| compound | symmetry | theory | result |
|---|---|---|---|
| Ce1 F6 Ni1 Rb1 | P-31c, No. 163 | hybrid DFT (HSE06) | sizes of the largest moments within atomic spheres (Ni) 1.76 μB; sizes of the largest moments within atomic spheres (Ce) 0.94 μB |
| Na4HgSb2 | R-3m | r2SCAN+rVV10 | calculated least direct gap with spin-orbit coupling 1.05 eV |